Calculated properties

crystal & space group & case & functional & remark & ω$_{harm}$ [1/cm] \\
\hline
monoclinic HfO2 & P21/c & Ba on Hf's site next to N on O's site, charge -1, at a 3-fold site of O, C1 symmetry, local vibrational mode: the only one, mainly a stretch of O-N & PBEsol at r2SCAN's lattice & its lab check passed, but had no case like this & 895 \\